r2SCAN+rVV10 predicts that CH4 on the bare ruthenium (0001) surface (molecular adsorbate, areal density 0.99 nm⁻²) has a shortest H(adsorbate)-Ru(surface) bond length of 2.31 Å and a largest-magnitude change in C-H bond length on adsorption (signed) of 0.016 Å.